First-principles data

At the r²SCAN level, LaMn4Si2 [Cmmm] shows an incompressibility of 82 GPa.

At the r²SCAN level, Cu3Zr2Sc [P4/mmm, #123] shows an incompressibility of 113 GPa.

At the r²SCAN level, RuLuGe [Pnma, #62] shows an incompressibility of 143 GPa.

At the r²SCAN level, Pt3Fe13 [Amm2, #38] shows an incompressibility of 192 GPa.